Crystal, System, Theory, Remark, Δ(E_CBM − E_F) at the top interface relative to the stoichiometric termination [eV]
a shorted capacitor of polar (Pca21) ZrO2 (001) between Ti-ended TiN(111) electrodes, "8 cation planes thick, rock-salt TiN strained to fit the film, abrupt single-domain model, polarization counted from cubic fluorite, with 1/2 O removed for each outermost cation at its top interface, polarized toward the top interface", TASK on r2SCAN+rVV10 geometries, "not checked against measurements; a band edge is near the Fermi level in r2SCAN+rVV10, so carriers may spill into the film; electrons in the film probably pin an interface's barrier; a band edge is near the Fermi level in r2SCAN+rVV10, so carriers may spill into the film in the reference capacitor; electrons in the film probably pin an interface's barrier in the reference capacitor", -0.08